formula, space group, system, theory, cell volume per atom [Å^3/atom]
ordered In0.4Ga0.2Al0.4Sb, R3m, at a pressure of 0.5 GPa, r²SCAN, 31.3